DFT results

When the zinc interstitial in diamond-cubic Ge (neutral charge state) is calculated with HSE06 hybrid DFT (remark: from a small supercell, whose images affect the defect strongly), the isotropic on-site force constant of Zn is 5.1 eV/Å².

When Zn on Al's site in alpha-Al2O3 in R-3c (charge -1) is calculated with HSE06 hybrid DFT, the on-site spring constant k_min of zinc in the most compliant direction is 9.7 eV/Å², the intermediate principal on-site spring constant k_mid of zinc is 17.3 eV/Å² and the largest eigenvalue of the on-site force-constant matrix of Zn is 17.3 eV/Å².